r2SCAN gives germanium-site arsenic (As_Ge) in Sr4GeTeI2 (P2/m) (1 in 4) a lattice parameter along the a axis of 8.265 angstrom, a b of 4.716 angstrom, a cell length c of 8.303 angstrom, an average distance from the dopant site to its 6 nearest neighbors of 3.116 angstrom and a relative change in volume per atom of -1.815 %.
optPBE-vdW gives a (001)-oriented surface of Hf5C4N (I4/m) (9.2 Å film) a density of states within about 0.2 eV of the Fermi energy of 0.156 states/eV per atom.
vdW-DF predicts that Ca3HfTi2Ir3Ga3 (Imm2) (remark: doubtful: it includes the strain energy of another functional's geometry) has a formation energy referenced to the F-43m phases of CaTiIrGa and CaHfIrGa of -1.266 meV atom⁻¹.
B3LYP gives ordered AlAs0.25Sb0.75 (P3m1) a theoretical maximum gap around the Fermi energy of 1.497 eV and a theoretical HOMO-LUMO gap of 1.497 eV.